Calculated properties

Compound, Symmetry, Case, Theory, Remark, Result
PbGe2O5, "P2_1/c, monoclinic", nitrogen atom occupying an oxygen lattice site, "r2SCAN, against HSE06's band edges", -, "defect's donor level, below the conduction-band bottom 3.58 eV; defect's acceptor level, above the valence-band top 1.30 eV; depth of N's deepest level 1.30 eV"
Ta2SiO7, C2/c, interstitial H, "r2SCAN, against HSE06's band edges", -, "defect's donor level, below the conduction-band bottom 0.71 eV; defect's acceptor level, above the valence-band top 4.43 eV; defect's deepest level, from the nearer band edge 0.71 eV; formation energy of interstitial H⁺ at the valence-band top, from H2 gas -2.58 eV"
Re2Se3S, "P-1, triclinic", hydrogen interstitial, a hydrogen-like model (on r2SCAN+rVV10's band mass), a hydrogen-like estimate, "defect's donor level, below the conduction-band bottom 0.13 eV; defect's deepest level, from the nearer band edge 0.13 eV"
BeAg2GeS4, "Pmn2_1, orthorhombic", phosphorus atom occupying a sulfur lattice site, "r2SCAN, against HSE06's band edges", -, "defect's donor level, below the conduction-band bottom 1.64 eV; dopant acceptor level above the valence-band top 1.44 eV; defect's deepest level, from the nearer band edge 0.66 eV"
GaInLi2Te2Se2, "C2, monoclinic", antimony atom occupying a tellurium lattice site, "r2SCAN+rVV10, against HSE06's band edges", -, "defect's donor level, below the conduction-band bottom 1.91 eV; defect's acceptor level, above the valence-band top 1.21 eV; defect's deepest level, from the nearer band edge 1.21 eV; peak energy of the acceptor's emission 1.04 eV; defect's classical barrier to capture 0.83 eV"
ZnLi2SiSe2S2, "Pmn2_1, orthorhombic", phosphorus atom occupying a sulfur lattice site, "r2SCAN, against HSE06's band edges", -, "defect's donor level, below the conduction-band bottom 2.61 eV; dopant acceptor level above the valence-band top 1.79 eV; defect's deepest level, from the nearer band edge 1.79 eV"
Cu3Cd2Zn2GaAl2Te8Se2, C2, interstitial H, "r2SCAN, against HSE06's band edges", -, "defect's donor level, below the conduction-band bottom 0.71 eV; defect's acceptor level, above the valence-band top 0.75 eV; defect's deepest level, from the nearer band edge 0.71 eV; formation energy of interstitial H⁺ at the valence-band top 1.21 eV"
monoclinic Cu2GeS3, Cc, interstitial H, "r2SCAN+rVV10, against HSE06's band edges", -, "defect's donor level, below the conduction-band bottom 0.50 eV; defect's acceptor level, above the valence-band top 0.74 eV; defect's deepest level, from the nearer band edge 0.50 eV; formation energy of interstitial H⁺ at the valence-band top 1.10 eV"
InBe2Hg2CuTe6, "C2, monoclinic", hydrogen interstitial, "r2SCAN+rVV10, against HSE06's band edges", -, "defect's donor level, below the conduction-band bottom 0.86 eV; defect's acceptor level, above the valence-band top 0.64 eV; defect's deepest level, from the nearer band edge 0.64 eV; formation energy of interstitial H⁺ at the valence-band top 1.17 eV"
Si2H2S3, "Pnma, orthorhombic", phosphorus atom occupying a sulfur lattice site, "r2SCAN+rVV10, against HSE06's band edges", -, "defect's donor level, below the conduction-band bottom 2.81 eV; defect's acceptor level, above the valence-band top 2.16 eV; defect's deepest level, from the nearer band edge 2.16 eV; peak energy of the acceptor's emission 1.63 eV; defect's classical barrier to capture 1.10 eV"
YAlS3, Pnma, Be on Al's site, "r2SCAN, against HSE06's band edges", -, "defect's donor level, below the conduction-band bottom 2.46 eV; dopant acceptor level above the valence-band top 0.73 eV; defect's deepest level, from the nearer band edge 0.73 eV"
KSiB3, "R-3m, rhombohedral", hydrogen interstitial, "r2SCAN+rVV10, against HSE06's band edges", -, "defect's donor level, below the conduction-band bottom 1.05 eV; defect's deepest level, from the nearer band edge 1.05 eV; formation energy of interstitial H⁺ at the valence-band top -0.04 eV"